DFT results

orthorhombic ordered BaSe0.25S0.75 [Cmmm], substitutional vanadium on the Ba site, 4j site at (0, 0.25, 0.5) by r2SCAN+rVV10 with HSE06 band edges -> charge-state transition level (2+/3+) referenced to the VBM 0.03 eV, charge-state transition level (2+/3+) under the CBM 2.96 eV, charge-state transition level (+/2+) referenced to the VBM 0.94 eV, charge-state transition level (+/2+) under the CBM 2.05 eV, charge-state transition level (0/+) referenced to the VBM 1.75 eV, charge-state transition level (0/+) under the CBM 1.25 eV
Tl6SCl4 [P4/mnc], (100) surface, ending in Tl (out of TlCl2) over 2 Cl (out of TlCl2) and Tl, from the bulk band edges by r2SCAN+rVV10 -> electron affinity χ 2.93 eV
orthorhombic InPtSr [Pnma], (100) face, top layer Sr, then In by r2SCAN meta-GGA -> half the trace of the surface stress tensor (tensile positive) 1.4 N/m
rhombohedral SnZnF6 [R-3], (01-12) face, top layer half a layer of F, then 2 F and ZnSn by r2SCAN meta-GGA -> E − E_VBM of occupied surface states 0.25 eV, half the trace of the surface stress tensor (tensile positive) 0.3 N/m
hexagonal Sr3BO3P [P63/mmc], small hole polaron by r2SCAN meta-GGA -> energy gain upon self-trapping 0.20 eV, energy level above the valence band maximum 0.86 eV, lattice distortion energy 0.66 eV, hopping barrier 0.08 eV
orthorhombic BPS4 [I222], (010) face, top layer 2 S, then BP by r2SCAN+rVV10 -> half the trace of the surface stress tensor (tensile positive) 0.0 N/m
CdZn7Se8 [F-43m], interstitial Zn, in the growth that favours it most by r2SCAN with HSE06 band edges (remark: further charges may be stable) -> formation energy in the +2 charge state with the Fermi level at the valence band maximum -0.81 eV, formation energy in the 0 charge state with the Fermi level at the valence band maximum 3.41 eV
zinc-blende InP [F-43m], N on P's site next to interstitial H by HSE06 hybrid DFT -> charge-state transition level (0/+) referenced to the VBM 1.30 eV, charge-state transition level (0/+) under the CBM 0.05 eV
hexagonal Ta3SiC2 [P63/mmc], (0001) face, top layer half a layer of Si, then Ta by r2SCAN meta-GGA -> half the trace of the surface stress tensor (tensile positive) 3.9 N/m
orthorhombic SnB4S7 [Pmn21], (210) face, top layer S, then BS and S by r2SCAN meta-GGA -> E_CBM − ESS (lowest unoccupied surface state) 0.65 eV, half the trace of the surface stress tensor (tensile positive) -0.2 N/m
hexagonal ordered LaCuGe0.5Si0.5 [P-6m2], (10-10) face, top layer half a layer of La, then CuGe and, on the other side, top layer half a layer of La, then CuSi by r2SCAN meta-GGA -> avg. surface energy γs 1.47 J/m², mean surface stress (fxx + fyy)/2 (tension positive) -0.1 N/m
tetragonal SnPd5Si [P4/mmm], (100) face, top layer half a layer of Pd2Sn, then Pd3Si by r2SCAN meta-GGA -> work function Φ 4.45 eV
rhombohedral GaInZnO4 [R3m], Si_Zn defect by HSE06 hybrid DFT (remark: further charges may be stable) -> charge-state transition level (+/2+) referenced to the VBM 2.92 eV, charge-state transition level (+/2+) under the CBM 0.11 eV, charge-state transition level (0/+) referenced to the VBM 3.00 eV, charge-state transition level (0/+) under the CBM 0.03 eV
Hf7ZrO16 [P-1], (11-3) surface, ending in 4 O over 4 O and 4 O by r2SCAN meta-GGA -> E − E_VBM of occupied surface states 0.37 eV, half the trace of the surface stress tensor (tensile positive) 3.3 N/m
cubic Y2O3 [Ia-3], Ge on Y's site next to Ge on Y's site by r2SCAN meta-GGA -> metastable charge-state transition level (+/2+) referenced to the VBM 3.05 eV, metastable charge-state transition level (0/+) referenced to the VBM 2.13 eV, metastable charge-state transition level (-/0) referenced to the VBM 3.78 eV, metastable charge-state transition level (2-/-) referenced to the VBM 2.96 eV, metastable charge-state transition level (3-/2-) referenced to the VBM 4.43 eV
monoclinic MoYO4 [C2/c], (010) face, top layer 2 O, then Y, from the bulk band edges by r2SCAN+U -> E_vac − E_VBM 5.81 eV